Q: What does ωB97M-V//r2SCAN+rVV10 give for the reaction O-H* + Hf(NMe2)4 → O-Hf(NMe2)3* + HNMe2 (Hf(NMe2)4 = tetrakis(dimethylamido)hafnium) at a full inhibitor layer of isopropanol (bound by iPrOH + OH* → C3H7O* + H2O; 5.0 per nm²) on non-crystalline HfO2 with 6.7 surface OH groups per square nanometer (A = 1.19 nm² per cell) (remark: not checked against measurements; from a constrained structure, not a true saddle; one patch of a glass that a learned potential made)?
A: The E_TS relative to the separated reactants is 3.61 eV, the transition-state energy relative to the adsorbed state is 4.46 eV and the E_TS(inhibited) − E_TS(uninhibited), each at its best site is 5.74 eV.

Task: estimate the r2SCAN+rVV10 result for the reaction [C4H9S]* + Ru(tmm)(CO)3 → [C4H9S]Ru(tmm)(CO)2* + CO (Ru(tmm)(CO)3 = tricarbonyl(trimethylenemethane)ruthenium) at a full inhibitor layer of butanethiol (bound by BuSH → C4H9S* + ½ H2; 5.0 per nm²), less one molecule per cell, on Mo(110) with a (2×1) overlayer of 0.5 ML O in threefold hollow sites (A = 1.82 nm² per cell) (remark: not checked against measurements; a higher saddle may lie on the way; an unconfirmed saddle; the reference layer relaxed to a lower form).
Answer: E_TS relative to the separated reactants 1.75 eV and transition-state energy relative to the adsorbed state 2.23 eV

Task: estimate the rev-vdW-DF2//r2SCAN+rVV10 result for the reaction O-[C3H9Si]* + GaCl3 → O-GaCl2* + [C3H9Si]Cl at a full inhibitor layer of (dimethylamino)trimethylsilane (bound by SiMe3(NMe2) + H* → SiC3H9* + C2H7N; 2.8 per nm²), less one molecule per cell, on amorphous SiO2 with 4.1 OH per nm² (1.45 nm² cell) (remark: not checked against measurements; one patch of a glass that a learned potential made; the slab has a lower form).
Answer: E_TS relative to the separated reactants 0.71 eV, transition-state energy relative to the adsorbed state 1.57 eV, ΔE_r for forming the adsorbed products from the non-interacting reactants -0.11 eV and ΔE, separated reactants → separated products 0.11 eV

Q: What does rev-vdW-DF2//r2SCAN+rVV10 give for the reaction [C6H6N]* + Ir(MeCp)(chd) → MeCp* + [C6H6N]Ir(chd) (Ir(MeCp)(chd) = (1,3-cyclohexadiene)(methylcyclopentadienyl)iridium) at a full inhibitor layer of aniline (bound by aniline → C6H6N* + ½ H2; 5.4 per nm²) on bare Cu(111) (1.48 nm² cell) (remark: not checked against measurements; a surface atom is drawn up, over an unknown barrier; an inhibitor lifts off the surface, over an unknown barrier; from a constrained structure, not a true saddle)?
A: The E_TS relative to the separated reactants is 2.83 eV and the transition-state energy relative to the adsorbed state is 3.28 eV.

Task: estimate the HSE06-D3(BJ)//r2SCAN+rVV10 result for the reaction [C9H21NO3Si]H* + Ru(EtCp)2 → [C9H21NO3Si]Ru(EtCp)* + EtCpH (Ru(EtCp)2 = bis(ethylcyclopentadienyl)ruthenium) at a full inhibitor layer of (3-aminopropyl)triethoxysilane (bound by APTES → SiC9H22NO3* + H*; 1.7 per nm²), less one molecule per cell, on amorphous Si3N4 with 4.3 NH2 and 4.3 NH per nm² (1.16 nm² cell) (remark: not checked against measurements; its edge-sharing tetrahedra may be unusually reactive; one patch of a glass that a learned potential made; the slab has a lower form).
Answer: E_TS relative to the separated reactants 2.29 eV, transition-state energy relative to the adsorbed state 3.55 eV, ΔE_r for forming the adsorbed products from the non-interacting reactants 1.91 eV and ΔE, separated reactants → separated products 2.42 eV

Task: estimate the r2SCAN+rVV10 result for the reaction [C3H4F3S]* + Ru(tmm)(CO)3 → [C3H4F3S]Ru(tmm)(CO)2* + CO (Ru(tmm)(CO)3 = tricarbonyl(trimethylenemethane)ruthenium) at a full inhibitor layer of CF3C2H4SH (bound by CF3C2H4SH → C3H4SF3* + ½ H2; 5.7 per nm²) on bare ruthenium(0001) (A = 1.57 nm² per cell) (remark: not checked against measurements; from a constrained structure, not a true saddle; its electronic state is in doubt).
Answer: E_TS relative to the separated reactants 9.07 eV and transition-state energy relative to the adsorbed state 9.38 eV

Q: What does r2SCAN+rVV10 give for the reaction Ru(tmm)(CO)3 → Ru(tmm)(CO)2* + CO* (Ru(tmm)(CO)3 = tricarbonyl(trimethylenemethane)ruthenium) at a full inhibitor layer of aniline (bound by aniline → C6H6N* + ½ H2; 3.5 per nm²) on W(110), with half a layer of O in threefold hollows (2×1) (1.70 nm² cell) (remark: not checked against measurements; from a constrained structure, not a true saddle)?
A: The E_TS relative to the separated reactants is 3.64 eV, the transition-state energy relative to the adsorbed state is 4.10 eV and the E_TS(inhibited) − E_TS(uninhibited), each at its best site is 4.55 eV.

Task: estimate the optB88-vdW//r2SCAN+rVV10 result for the reaction AlHMe2 → C2H6Al* + H* (by C-H scission, on the surface's metal atoms; AlHMe2 = hydridodimethylaluminium) at a full inhibitor layer of butanethiol (bound by BuSH → C4H9S* + ½ H2; 5.6 per nm²), less one molecule per cell, on bare TiN(100) (1.78 nm² cell) (remark: not checked against measurements; from a constrained structure, not a true saddle; the inhibitors move aside, over an unknown barrier; the reference layer relaxed to a lower form).
Answer: E_TS relative to the separated reactants 0.22 eV, transition-state energy relative to the adsorbed state 1.31 eV and E_TS(inhibited) − E_TS(uninhibited), each at its best site 0.69 eV